Computed values

Compound & Space group & System & Method & Remark & Result \\
\hline
PdZn2O3 & P42/mmc & - & HSE06 & - & theoretical band gap 2.04 eV \\
SbN & Pnma & - & r2SCAN+D4 & - & formation energy 0.32 eV per atom \\
Cu3CsO2 & P-3m1 & temperature: 900, bands: hse06, carriers: electrons, doping: 19 & perturbation theory (r2SCAN+U) & - & electronic permittivity, as AMSET was given it 4.0 \\
RaAu2SnS4 & I222 & - & r2SCAN & - & density 6.51 g/cm³; energy above competing phases 14 meV/atom; cohesive energy 3.80 eV/atom \\
BiIrTi & F-43m & - & r2SCAN & with spin-orbit coupling & energy above competing phases 137 meV/atom \\
CrB3 & R-3m & element: Cr & r2SCAN, harmonic & - & lowest optical phonon at Γ (negative if imaginary) by r2SCAN 231 cm⁻¹; highest phonon at Γ without the LO shift by r2SCAN 1033 cm⁻¹; lowest phonon among the waves that double the cell (negative if imaginary) by r2SCAN 118 cm⁻¹; most imaginary phonon (negative, or 0 if there is none) by r2SCAN 0 cm⁻¹; top of the phonon spectrum by r2SCAN 1082 cm⁻¹; mean phonon frequency by r2SCAN 574 cm⁻¹ \\
Al18Fe8Si5 & R-3 & (10-11) slab, NM calculation & r2SCAN & may be polar & surface energy 1.49 J/m² \\
Sn2Ba6NI & P21/c & - & HSEsol & - & formation energy -0.88 eV per atom \\
InCu3Te2I2 & P-4m2 & - & r2SCAN & - & bulk modulus 45 GPa \\
Tl2HF3 & Immm & - & HSE06 with spin-orbit coupling where it matters, at 300 K & - & density-of-states mass of the holes in HSE06 3.78 mₑ \\
CuSrP3 & P212121 & - & r2SCAN & - & bulk modulus 67 GPa \\
Be2IrTi & Fm-3m & - & r2SCAN & - & formation energy -0.60 eV per atom \\